Computed values

| Formula | Space group | Case | Method | Calculated energy band gap [eV] |
|---|---|---|---|---|
| Y3GaN4 | R-3m | - | HSE06 | 1.69 |
| trigonal W3MoSe6Te2 | P3m1, no. 156 | (0001) plane strained biaxially by -1.5% | HSE06@PBE | 1.03 |